Crystal & Symmetry & Method & Highest spin magnetic moment among all atomic sites [μ_B] & observed \\
\hline
ferric chloride (FeCl$_3$) & Pm$\bar{3}$m & PBEsol & 3.528 & FeCl3 (R-3): ordered moment = 4.3 μB (for Fe, 4.2 K) \\